First-principles data

bare C(100) (2×1) diamond surface with symmetric, unbuckled dimers, etch step NF3(g) → F (on 1 C) + NF2 (near the surface, with no covalent bond to it) (NF3 breaking its N-F bond), cell area 1.01 nm²; HSE06-D3(BJ)//r2SCAN+rVV10 (remark: not checked against measurements; a structure isn't fully relaxed; r2SCAN+rVV10's magnetism here may be an artefact); energy of reaction (infinitely separated reactants to product): -2.05 eV
HfNI<sub>2</sub>* → HfI<sub>2</sub>* + N* on the Hf/N-terminated HfN(100) surface; r2SCAN+rVV10//rev-vdW-DF2 (remark: this method puts whole depositions too far uphill); reaction energy for separately adsorbed reactants and products: 2.48 eV
reaction Rh(cod)(Cp)* + O* → Rh(Cp)* + cyclo[CH(O)CH2CH2CHCHCH2CH2CH]* on Rh(211), cod: 1,5-cyclooctadiene; RPBE//rev-vdW-DF2 (remark: this method puts whole depositions too far uphill; an adsorbate's ring lies on the surface, and has nearly left its metal); reaction energy for separately adsorbed reactants and products: -1.31 eV
BH<sub>3</sub>* dissociation to BH<sub>2</sub>* + H* on Cl/Ir(111) with 7.8 Cl atoms/nm², supercell area of 1.03 nm²; RPBE//rev-vdW-DF2 (remark: not checked against measurements; the layer rearranges into a higher form than its reference, and a lower one may exist; an adsorbed state may be short-lived; the search may have missed a lower arrangement of the layer); reaction energy for separately adsorbed reactants and products: 0.19 eV
SiH<sub>3</sub>CH<sub>3</sub>(a) → SiH<sub>2</sub>CH<sub>3</sub>(a) + H(a) on Si-terminated TaSi<sub>2</sub>(10-12) predosed to a coverage of 6.5 I atoms/nm², supercell area of 1.53 nm²; optB88-vdW//rev-vdW-DF2 (remark: not checked against measurements; the surface itself rearranges; an adsorbed state may be short-lived; the search may have missed a lower arrangement of the layer); reaction energy for separately adsorbed reactants and products: 0.81 eV
GaN(10-10), with one NH2 on each top Ga and one H on each top N, reaction N-GaMe2* + N → N-GaMe(CH2)* + NH (hydrogen abstraction by a radical; following N-H* + GaMe3 → N-GaMe2* + CH4; the grafted Ga is bonded to one N and one NH2 of the surface), 0.99 nm² cell; HSE06-D3(BJ)//r2SCAN+rVV10 (remark: not checked against measurements); reaction energy from separated reactants to separated products: 0.76 eV; energy of the adsorbed products relative to the separated reactants, prior to desorption: 0.58 eV; volatile by-product desorption energy: 0.19 eV
the reaction AlHCl2* → AlCl2* + H* on Al/Cu-terminated η2-CuAl(001) (axes b < c < a); rev-vdW-DF2 (remark: this method puts whole depositions too far uphill); reaction energy for separately adsorbed reactants and products: 0.26 eV
hydroxylated wurtzite ZnO(0001), with 5.6 bridging OH per nm², reaction OH* + HCOOH → O2CH* + H2O (surface group's replacement), 1.08 nm² cell; ωB97M-V//r2SCAN+rVV10 (remark: not checked against measurements; the polar slab has an unscreened field); reaction energy for the lowest-energy site found, between separated reactants and separated products: -1.05 eV
clean (110) surface of IrO<sub>2</sub>, etch step CCl4(g) → CCl3 (on 1 Ir) + Cl (on 1 Ir), where the CCl3 is held only through its Cl, with no bond from its C to the surface (CCl4 breaking its C-Cl bond), 1.20 nm² supercell; r2SCAN+rVV10 (remark: not checked against measurements; a far lower form of the product probably exists); product energy with respect to the separated reactants: -1.82 eV
amorphous-phase GeSe, reaction Ge-Ge + HF → Ge-F + H-Ge of one molecule with one Ge-Ge bond, d(Ge–Ge) = 2.62 Å, site selected for a low-lying TS, attacked Ge (2 Se + 2 Ge), leaving Ge (1 Se + 2 Ge, at 81° and 101° to the bond); r2SCAN on r2SCAN+rVV10 geometries (remark: the same calculation in r2SCAN+rVV10 missed its lab check on reaction energies; a learned potential made the glass; other bonds change too); ΔE<sub>rxn</sub> (vs. free molecule + empty glass, negative = favourable): 0.74 eV
TaNCl<sub>2</sub>* + CH<sub>3</sub>* formation from Ta(CH<sub>3</sub>)NCl<sub>2</sub>* on the (10-11) plane of ε-TaN with a terminating N layer; optB88-vdW//rev-vdW-DF2 (remark: this method puts whole depositions too far uphill); reaction energy for separately adsorbed reactants and products: -0.55 eV
amorphous organosilicate dielectric (SiCOH) with a CH<sub>2</sub> bridge fraction of 0.25 (model composition Si<sub>32</sub>C<sub>16</sub>O<sub>48</sub>H<sub>32</sub>), reaction Si-C + H2S → Si-SH + H-C of one molecule with one Si-C bond, lowest value found among bonds of this type; PBE0-D3(BJ) on r2SCAN+rVV10 geometries (remark: the same calculation in r2SCAN+rVV10 missed its lab check on reaction energies; the glass is a bond-switching model); ΔE<sub>rxn</sub> (vs. free molecule + empty glass, negative = favourable): -0.74 eV
otherwise clean pseudomorphic Si<sub>0.5</sub>Ge<sub>0.5</sub>(001)-2×1 on Si (−2.0% in-plane strain), reaction BCl2* → BCl* + Cl* (decomposition of an adsorbed fragment; the group's Cl moves to a surface Si atom that is two bonds from its site, and its B atom bonds to a surface Ge atom that is two bonds from its site) at the two atoms of one dimer (Si-BCl2 and Si-Cl), 2.36 nm² supercell; r2SCAN+rVV10 (remark: not checked against measurements; one random arrangement of the alloy); ΔE<sub>rxn</sub>, product at the best site found: -0.25 eV
reaction Si(CH<sub>3</sub>)<sub>2</sub>(N(C(CH<sub>3</sub>)(NCH<sub>3</sub>))(CH<sub>3</sub>))* → Si(CH<sub>3</sub>)(N(C(CH<sub>3</sub>)(NCH<sub>3</sub>))(CH<sub>3</sub>))* + CH<sub>3</sub>* on Co(0001); r2SCAN+rVV10//rev-vdW-DF2 (remark: not checked against measurements); reaction energy for separately adsorbed reactants and products: 0.08 eV
cyclo[C(CH<sub>3</sub>)(SiCl)CHCHCHCH]* splitting into cyclo[C(CH<sub>3</sub>)(Si)CHCHCHCH]* and Cl* on Si-terminated HfSi(210) (lattice axes b < c < a); rev-vdW-DF2 (remark: not checked against measurements); reaction energy for separately adsorbed reactants and products: 0.07 eV
the reaction Zr(CH3O)(MeCp)2* → Zr(MeCp)2* + CH3O* on Al-terminated D023-ZrAl3(110); r2SCAN+rVV10//rev-vdW-DF2 (remark: this method puts whole depositions too far uphill); reaction energy for separately adsorbed reactants and products: 0.01 eV